First-principles data

[optB88-vdW//r²SCAN+rVV10] dehydrated a-SiO2 (1.4 free OH nm⁻², strained and exposed Si), MoO2Cl2 adsorbed on a full inhibitor layer of butanethiol (bound by BuSH → C4H9S* + H*; 0.7 per nm²), surface cell area 1.45 nm² (remark: not checked against measurements; one patch of a glass that a learned potential made; the slab has a lower form): molecular ΔE_ads (negative for binding) = -0.74 eV
[rev-vdW-DF2//r²SCAN+rVV10] clean (110) surface of tungsten, (cyclopentadienyl)tris(dimethylamido)hafnium adsorbed on a full inhibitor layer of CF3COOH (bound by CF3COOH → C2OF3* + O* + ½ H2; 3.4 per nm²), less one molecule per cell,, surface cell area 1.48 nm² (remark: not checked against measurements): molecular ΔE_ads (negative for binding) = -1.22 eV
[HSE06-D3(BJ)//r²SCAN+rVV10] amorphous Si3N4, surface groups: 4.3 NH2/nm² + 4.3 NH/nm², RuO4 adsorbed, surface cell area 1.16 nm² (remark: not checked against measurements; an electron probably moves on adsorption; its electronic state is in doubt; one patch of a glass that a learned potential made; the slab has a lower form): molecular ΔE_ads (negative for binding) = -0.78 eV
[optB88-vdW//r²SCAN+rVV10] amorphous Al2O3 surface with an OH density of 7.2 nm⁻², MoF6 adsorbed on a full inhibitor layer of butylphosphonic acid (bound by BuPO3H2 + OH* → PC4H10O3* + H2O; 5.4 per nm²), less one molecule per cell,, surface cell area 1.11 nm² (remark: not checked against measurements; includes a rearrangement of the surface; one patch of a glass that a learned potential made; the reference layer relaxed to a lower form; the slab has a lower form): molecular ΔE_ads (negative for binding) = -0.89 eV
[optB88-vdW//r²SCAN+rVV10] chlorinated (-111) surface of monoclinic HfO2 with terminal and bridging Cl coverages of 2.3 and 6.9 nm⁻², respectively, bis(cyclopentadienyl)ruthenium adsorbed, surface cell area 1.31 nm² (remark: not checked against measurements; includes the strain of a crowded layer): molecular ΔE_ads (negative for binding) = -0.60 eV
[r²SCAN+rVV10] clean (0001) surface of ruthenium, HfI4 adsorbed on a full inhibitor layer of acetic acid (bound by AcOH → C2H3O2* + ½ H2; 7.6 per nm²), less one molecule per cell,, surface cell area 1.57 nm² (remark: not checked against measurements): molecular ΔE_ads (negative for binding) = -0.46 eV
[rev-vdW-DF2//r²SCAN+rVV10] clean (111) surface of copper, tricarbonyl(2,3-dimethylbutadiene)ruthenium adsorbed on a full inhibitor layer of butylphosphonic acid (bound by BuPO3H2 → PC4H10O3* + ½ H2; 5.4 per nm²), less one molecule per cell,, surface cell area 1.48 nm² (remark: not checked against measurements; the reference layer relaxed to a lower form): molecular ΔE_ads (negative for binding) = -0.37 eV
[rev-vdW-DF2//r²SCAN+rVV10] clean (100) surface of TiN, tetrakis(dimethylamido)hafnium adsorbed on a full inhibitor layer of bis(dimethylamino)dimethylsilane (bound by SiMe2(NMe2)2 → SiC4H12N* + C2H6N*; 1.1 per nm²), less one molecule per cell,, surface cell area 1.78 nm² (remark: not checked against measurements): molecular ΔE_ads (negative for binding) = -2.55 eV